Computed values

DFT-r2SCAN run on Ba4N2HBr [R-3m], biaxial ε∥ = -1.5%, (0001) plane finished: a-axis lattice constant = 4.015 Å, cell length c = 44.91 Å, ρ = 5.229 g/cm^3, avg. NN distance rNN = 2.877 Å, minimum distance from Br to its nearest neighbors = 3.442 Å, longest Br bond length in the first coordination shell = 3.442 Å
DFT-r2SCAN run on Ti2WNi [P4/mmm] finished: ρ = 9.560 g/cm^3, avg. NN distance rNN = 2.665 Å, a-axis lattice constant = 3.115 Å, cell length c = 6.056 Å, W-site bond length averaged over the 14 nearest neighbours = 2.859 Å
DFT-PBEsol run on ordered Mg0.5Hg0.5S [Pmc21] finished: mh* (harmonic average over directions) = 0.466 m_0, GH = 16.37 GPa, polycrystalline Young's modulus (Hill) = 44.92 GPa, relative energy E_rel (reference: R-3m structure) = -35.74 meV atom⁻¹, νH = 0.372
DFT-r2SCAN run on Mg4SeTe3 [I-42m] finished: εs = 7.2
rVV10 run on Hf2PtS5Se [P3m1], +2% uniaxial strain along [1-100] finished: minimum optical phonon frequency ω_min at the Γ point (imaginary modes negative) = 21.12 cm-1
DFT-PBEsol run on Ca2PtO4 [Cmmm] (remark: without LO-TO splitting) finished: highest Γ-point phonon frequency = 538 cm-1
DFT-PBEsol run on HfTiIn [P4/nmm] finished: heat of formation = 0.01 eV/atom
PET-OMat-S (machine-learned potential) run on WFe2Ni [P4/mmm] finished: heat of formation = 0.00 eV/atom
M06-SX run on BaPdSi2 [R-3m] finished: mean density of states in a window of roughly ±0.2 eV centred on EF = 0.255 states/eV per atom, mean Fermi speed = 8.064 10⁵ m/s
PET-OMat-S (machine-learned potential) run on AgAuIn2 [Amm2] finished: mean atomic volume = 21.9 Å^3/atom
LDA (VWN) run on L12 MnPt3 [Pm-3m], biaxial ε∥ = +1%, (111) plane finished: calculated energy band gap = 0.00 eV
DFT-r2SCAN run on ZnGa2SnN4 [Pmm2] (remark: doubtful: the gap is so narrow that the bands may be inverted) finished: CBM effective mass = 0.08 m_0